{"formula": "ZnSe", "sg": "#216", "case": "slip by 1/6[11-2] on (111), slip between the narrowly spaced planes (glide set), 10×10²⁰ valence-band holes per cubic centimetre", "xc": "LDA on r2SCAN geometries", "remark": "not checked against measurements", "unstable stacking fault energy γ_usf with relaxation only normal to the slip plane [mJ/m²]": 730, "γ-surface energy at the full slip vector, atoms relaxed only perpendicular to the slip plane [mJ/m²]": 24.1}
{"formula": "bixbyite In2O3", "sg": "#206", "case": "Si_{O}", "xc": "r2SCAN with HSE06 band edges", "remark": "an unsure finite-size correction; the host's gap may be too narrow; the carriers probably lie mostly on the host's atoms", "(+6/+4) thermodynamic transition level above the valence band edge [eV]": 1.75, "(+6/+4) thermodynamic transition level below the conduction band edge [eV]": 0.86}